Simulation summary

Q: What does optB88-vdW//rev-vdW-DF2 give for the reaction Ta((CH3)3CN)(N(CH3)2)2(NH3)* → Ta((CH3)3CN)(N(CH3)2)2(NH2)* + H* on N-terminated ε-TaN(10-11) (remark: this method puts whole depositions too far uphill)?
A: The reaction energy E_rxn, non-interacting separate adsorbates is -0.98 eV.

Q: What does optB88-vdW//rev-vdW-DF2 give for the decomposition of chemisorbed or physisorbed AlHF2 to surface-bound AlF2 and H on Al/Rh-terminated RhAl(110) (remark: this method puts whole depositions too far uphill)?
A: The reaction energy E_rxn, non-interacting separate adsorbates is 0.01 eV.

Task: estimate the optB88-vdW//rev-vdW-DF2 result for the reaction CHCHO* → HCO* + CH* on W(110) (remark: not checked against measurements).
Answer: reaction energy E_rxn, non-interacting separate adsorbates -0.86 eV

Task: estimate the ωB97M-V//r2SCAN+rVV10 result for the reaction [C2H3O2]* + Ru(tmm)(CO)3 → [C2H3O2]Ru(tmm)(CO)2* + CO (Ru(tmm)(CO)3 = tricarbonyl(trimethylenemethane)ruthenium) at a full inhibitor layer of acetic acid (bound by AcOH + NH2* → C2H3O2* + NH3; 4.3 per nm²), less one molecule per cell, on a-Si3N4 with an areal density of 4.3 per nm² for NH2 and 4.3 per nm² for NH (1.16 nm² of surface per supercell) (remark: not checked against measurements; its edge-sharing tetrahedra may be unusually reactive; one patch of a glass that a learned potential made; the slab has a lower form).
Answer: ΔEr for forming the adsorbed products from the non-interacting reactants 0.33 eV and overall energy change of reaction from isolated reactants to isolated products 0.64 eV

Q: What does rev-vdW-DF2 give for CH2CHC(O)CHCHCHC* → CH2CHC(O)CHCCHC* + H* on Rh(111) (remark: not checked against measurements)?
A: The reaction energy E_rxn, non-interacting separate adsorbates is 0.07 eV.

Task: estimate the HSE06-D3(BJ)//r2SCAN+rVV10 result for the etch step F2(g) → F (on 1 Al) + F (on 1 O) (F2 breaking its F-F bond) on clean alpha-Al2O3 (0001) (simulation box with 1.37 nm² in-plane area) (remark: not checked against measurements).
Answer: reaction energy from separated reactants to product -2.96 eV

Q: What does RPBE//r2SCAN+rVV10 give for the etch step *MoO2 + *Cl → MoO2Cl(g) (the Mo is an adatom, and takes Cl from the terrace) on Mo(110) with 5.4 Cl per nm² on its terrace (1.12 nm² cell) (remark: not checked against measurements; the initial surface has a lower form)?
A: The ΔE_rxn with the product adsorbed in its lowest-energy form found is -0.50 eV.

Task: estimate the rev-vdW-DF2 result for the reaction cyclo[CH2CH2CH2CH2CHCH]* → cyclo[CH2CH2CH2CHCHCH]* + H* on Ru(0001) (remark: not checked against measurements).
Answer: reaction energy E_rxn, non-interacting separate adsorbates -0.66 eV

Task: estimate the rev-vdW-DF2//r2SCAN+rVV10 result for the etch step *IrF3 + *F → IrF4(g) (the Ir is an adatom, and takes F from the terrace) on Ir(111) with a terrace F coverage of 8.8 nm⁻² (periodic surface cell, 1.02 nm² in area) (remark: not checked against measurements).
Answer: reaction energy with the adsorbed products as the final state 0.60 eV and ΔE_rxn with the product adsorbed in its lowest-energy form found 0.54 eV

Q: What does HSE06-D3(BJ)//r2SCAN+rVV10 give for the reaction O-SiH2(NEt2)* → O-SiH3* + EtN=CHMe (β-hydride elimination; following O-H* + SiH2(NEt2)2 → O-SiH2(NEt2)* + HNEt2; the grafted Si is bonded to one O of the surface) on amorphous SiO2 with 4.1 OH per nm² (1.45 nm² cell) (remark: not checked against measurements; one patch of a glass that a learned potential made)?
A: The reaction energy including product desorption is 2.27 eV, the ΔE(ads. products), pre-desorption reaction energy is 1.36 eV and the product desorption energy is 0.91 eV.

Task: estimate the RPBE//r2SCAN+rVV10 result for the reaction Cl* + H* → HCl(g) (recombinative desorption) at the two atoms of one dimer (Si-Cl and Si-H) on H-terminated Si(001)-(2×1) apart from the reaction site, with one subsurface Ga atom directly below the reaction site (slab model with a 2.36 nm² lateral cell) (remark: not checked against measurements).
Answer: reaction energy including product desorption 1.97 eV, ΔE(ads. products), pre-desorption reaction energy 2.02 eV and product desorption energy -0.06 eV

Task: estimate the r2SCAN+rVV10//rev-vdW-DF2 result for CH3N(CH2)CHCHN(CH2)CH3* dissociation to CH3N(CH2)CHCN(CH2)CH3* + H* on Ni-terminated δ-Ni2Si(100) (cell axes ordered b < a < c) (remark: not checked against measurements).
Answer: reaction energy E_rxn, non-interacting separate adsorbates 1.02 eV

Q: What does rev-vdW-DF2 give for the elementary step Al(C2H5)F2* → AlF2* + C2H5* on IrAl(110) with mixed Al/Ir termination (remark: this method puts whole depositions too far uphill)?
A: The reaction energy E_rxn, non-interacting separate adsorbates is -0.20 eV.

Task: estimate the RPBE//rev-vdW-DF2 result for the reaction Al(CH3CH(CH2)CH3)3Br* + TiBr3* → Al(CH3CH(CH2)CH3)2Br* + Ti(CH3CH(CH2)CH3)Br3* on Al-terminated γ-TiAl(110) (remark: this method puts whole depositions too far uphill; may include the slab's own magnetism).
Answer: reaction energy E_rxn, non-interacting separate adsorbates 0.03 eV

Task: estimate the r2SCAN+rVV10 result for the reaction O-H* + MoO2Cl2 → O-MoO2Cl* + HCl at a full inhibitor layer of butylphosphonic acid (bound by BuPO3H2 + OH* → PC4H10O3* + H2O; 3.4 per nm²), less one molecule per cell, on amorphous MoO3 surface bearing 4.1 OH groups per square nanometer, a model of the native oxide on Mo metal (1.46 nm² of surface per supercell) (remark: not checked against measurements; one patch of a glass that a learned potential made; the reference layer relaxed to a lower form).
Answer: overall energy change of reaction from isolated reactants to isolated products 0.06 eV

Task: estimate the RPBE//rev-vdW-DF2 result for the surface reaction CCHCHC(ads) → CHCHC(ads) + C(ads) on the Si/Ti-terminated (131) face of C54-TiSi2 (lattice parameters a < b < c) (remark: not checked against measurements; the surface itself rearranges).
Answer: reaction energy E_rxn, non-interacting separate adsorbates 0.56 eV

Task: estimate the r2SCAN+rVV10//rev-vdW-DF2 result for the surface step CH4(ads) → CH3(ads) + H(ads) on CsCl-structured RuSi(110) with mixed Ru/Si termination (remark: not checked against measurements).
Answer: reaction energy E_rxn, non-interacting separate adsorbates 0.54 eV

Q: What does rev-vdW-DF2 give for the splitting of surface-bound MoNI2 into surface-bound MoI2 and one nitrogen adatom on the (001) face of beta-Mo2N terminated by molybdenum and nitrogen (remark: this method puts whole depositions too far uphill; the program warned about an electronic state)?
A: The reaction energy E_rxn, non-interacting separate adsorbates is 0.06 eV.

Task: estimate the r2SCAN+rVV10 result for the reaction O-H* + HfCl4 → O-HfCl3* + HCl at a full inhibitor layer of butylphosphonic acid (bound by BuPO3H2 + OH* → PC4H10O3* + H2O; 4.7 per nm²), less one molecule per cell, on amorphous Ta2O5 surface bearing 4.7 OH groups per nm² (1.27 nm² of surface per supercell) (remark: not checked against measurements; one patch of a glass that a learned potential made; the reference layer relaxed to a lower form; the slab has a lower form).
Answer: overall energy change of reaction from isolated reactants to isolated products 0.42 eV

Task: estimate the r2SCAN+rVV10 result for the reaction Hf(NMe2)4 → Hf(NMe2)3* + NMe2* (with further changes of bonds; Hf(NMe2)4 = tetrakis(dimethylamido)hafnium) on ZnO(0001) (wurtzite, hydroxylated, bridging OH 5.6/nm²) (1.08 nm² of surface per supercell) (remark: not checked against measurements; other bonds change too; the polar slab has an unscreened field).
Answer: E(adsorbed products) − E(separated reactants), with the surface annealed -4.18 eV

Task: estimate the rev-vdW-DF2 result for CC(O)O* → CCO* + O* on Cu(111) (remark: not checked against measurements).
Answer: reaction energy E_rxn, non-interacting separate adsorbates -0.86 eV

Q: What does r2SCAN+rVV10 give for the etch step *AlCl + *Cl → AlCl2(g) (the Al is an adatom, and takes Cl from the terrace) on RuAl(110) with 6.0 chlorine atoms per square nanometre on the terrace (periodic surface cell, 1.00 nm² in area) (remark: not checked against measurements; its electronic state is in doubt; r2SCAN+rVV10's magnetism here may be an artefact; the open-shell product is less sure)?
A: The net reaction energy after product desorption is 3.98 eV and the E_des of the gaseous product is 3.80 eV.

Task: estimate the r2SCAN+rVV10//rev-vdW-DF2 result for the reaction Mo(CH3NCH2)(N(CH3)2)* → Mo(N(CH3)2)* + CH3NCH2* on Si-terminated tetragonal MoSi2(112) (remark: this method puts whole depositions too far uphill).
Answer: reaction energy E_rxn, non-interacting separate adsorbates 0.45 eV

Q: What does r2SCAN+rVV10//rev-vdW-DF2 give for the elementary step CHCHCHCHC* → CHCHCHC* + CH* on NiAl(110) with mixed Al/Ni termination (remark: not checked against measurements)?
A: The reaction energy E_rxn, non-interacting separate adsorbates is 0.46 eV.

Q: What does rev-vdW-DF2 give for the reaction Ti(CH3CH(CH2)CH3)Cl3* → TiCl3* + CH3CH(CH2)CH3* on Al-terminated Al3Ti(110) (remark: this method puts whole depositions too far uphill)?
A: The reaction energy E_rxn, non-interacting separate adsorbates is 0.29 eV.

Q: What does r2SCAN+rVV10 give for the reaction Si2H6(g) → Si2H5* + H* (dissociative adsorption) at facing atoms of two dimer rows (bare Si and bare Si) on clean Si(001)-(2×1) surface (slab model with a 2.36 nm² lateral cell) (remark: not checked against measurements; a state with two lone dangling bonds may have a lower, spin-polarized form)?
A: The reaction energy relative to the separated reactants is -2.36 eV.

Q: What does r2SCAN+rVV10//rev-vdW-DF2 give for the reaction Ti(NH2)I4* + H* → Ti(NH2)I3* + HI* on the N/Ti-terminated TiN(100) surface (remark: this method puts whole depositions too far uphill)?
A: The reaction energy E_rxn, non-interacting separate adsorbates is 0.39 eV.

Task: estimate the r2SCAN+rVV10//rev-vdW-DF2 result for the reaction SiHF2* → SiF2* + H* on Si-terminated MnP-type RhSi(011) (axes b < a < c) (remark: not checked against measurements).
Answer: reaction energy E_rxn, non-interacting separate adsorbates -0.23 eV